| Formula | Symmetry | System | Method | Result |
|---|---|---|---|---|
| orthorhombic AgSn4 | Ccce, #68 | (041) surface | DFT (r2SCAN) | surface energy 0.45 J/m² |
| stage-1 LiC6 | - | wavelength: 633, thickness: 10 | DFT (r2SCAN) | a* value -13; CIE 1976 colour parameter b* 35; chroma in the L*a*b* color space 37; solar absorptivity of a planar surface 32 %; light transmittance τ_v of a layer of thickness 10 nm under daylight illumination 92 %; spectral bandwidth of optical hyperbolicity 1.09 eV |
| orthorhombic PrGeSi | Imma, #74 | - | r2SCAN, for the best-conducting or the mean polarisation | lowest plasmon energy for the most conductive or the average polarisation 14.56 eV |
| monoclinic MnNiSi2 | P21/m, #11 | - | DFT (r2SCAN) | bulk modulus B_0 148 GPa |